Simulation summary

With DFT (PBEsol), we obtain for tetragonal Cr1 Fe4 V5 (space group P4/mmm) (remark: doubtful: the run may have ended in a false, metastable or unconverged electronic or spin state) a density of states within about 0.2 eV of the Fermi energy of 1.173 states/eV per atom, a near-EF spin polarization of 24.03 % and a μ_orb of the most magnetic element of 0.008 μ_B. Calculations on tetragonal Co2 Ge1 Pd1 Si2 (space group P4/mmm) (under 3 GPa) with DFT (PBEsol) yield a density of states within about 0.2 eV of the Fermi energy of 0.654 states/eV per atom, a near-EF spin polarization of -35.32 % and a largest on-site spin moment of 0.486 μ_B. With TM, we obtain for rhombohedral Ba1 Ni3 (space group R-3m) (+1.5% biaxial strain parallel to (0001)) a density of states within about 0.2 eV of the Fermi energy of 0.944 states/eV per atom and a mean Fermi speed of 2.767 10⁵ m/s. Calculations on CuAgSn6 (space group R-3) with DFT (PBEsol) yield a density of states within about 0.2 eV of the Fermi energy of 0.448 states/eV per atom, an isotropic shear modulus μ (Hill approximation) of 14.80 GPa, a Young's modulus E in the Hill approximation of 41.17 GPa, an elastic stiffness coefficient c11 of 90.25 GPa, an elastic stiffness coefficient c12 of 59.82 GPa and an elastic stiffness coefficient c13 of 52.72 GPa. Calculations on tetragonal Mn1 Ni1 Ta2 (space group P4/mmm) (same cell size and shape as Ta2MnRu) with DFT-LDA yield a density of states within about 0.2 eV of the Fermi energy of 0.992 states/eV per atom and a mean Fermi speed of 3.020 10⁵ m/s. Calculations on tetragonal Sn1 Te3 (space group P4/nmm) (same cell size and shape as PbTe3) with DFT (PBEsol) (remark: doubtful) yield a density of states within about 0.2 eV of the Fermi energy of 0.495 states/eV per atom. Calculations on orthorhombic Pb1 Sb2 Sr1 Zn1 (space group Cmc21) with DFT-LDA yield a density of states within about 0.2 eV of the Fermi energy of 0.076 states/eV per atom. With DFT (r2SCAN), we obtain for Zr2SC MAX phase (space group P63/mmc) a density of states within about 0.2 eV of the Fermi energy of 0.197 states/eV per atom. Calculations on NbSn2S6 (space group C2/m) (+3% uniaxial strain along [001], other dimensions held) with rev-vdW-DF2 yield a density of states within about 0.2 eV of the Fermi energy of 0.226 states/eV per atom, an elastic strain energy of 3.386 meV per atom and a σ_uniaxial (tensile > 0) of 1.770 GPa. Calculations on Ni2CuTe6 (space group C2/m) with r2SCAN+D3(BJ) yield a density of states within about 0.2 eV of the Fermi energy of 0.549 states/eV per atom. With SCAN+rVV10, we obtain for NiGe (space group P63/mmc) a density of states within about 0.2 eV of the Fermi energy of 0.445 states/eV per atom, a mean Fermi speed of 7.188 10⁵ m/s and a total energy with respect to the P213 structure of -132.6 meV per atom. Calculations on orthorhombic Al1 Ba2 Pd2 (space group Fdd2) with rev-vdW-DF2 yield a density of states within about 0.2 eV of the Fermi energy of 0.690 states/eV per atom. Calculations on cubic Ca3 Hg1 O1 (space group Pm-3m) (same cell size and shape as Ca3ZnO) with DFT-LDA yield a density of states within about 0.2 eV of the Fermi energy of 0.669 states/eV per atom. Calculations on orthorhombic Co3 Mn1 Pd1 (space group Imm2) with DFT-LDA (remark: doubtful) yield a density of states within about 0.2 eV of the Fermi energy of 1.432 states/eV per atom, a near-EF spin polarization of -16.60 % and a largest on-site spin moment of 1.326 μ_B. With DFT (PBEsol), we obtain for monoclinic Ga1 P1 W1 (space group C2) (+4.5% biaxial strain parallel to (001)) (remark: doubtful: it relaxed to a cell whose proportions differ from the given one's by over 8%) a density of states within about 0.2 eV of the Fermi energy of 0.286 states/eV per atom, an elastic strain energy of 42.19 meV per atom and a mean biaxial stress (tension positive) of 10.26 GPa. Calculations on rhombohedral Cu4 Ir1 Zn2 (space group R3m) with hybrid DFT (HSE06) yield a density of states within about 0.2 eV of the Fermi energy of 0.295 states/eV per atom.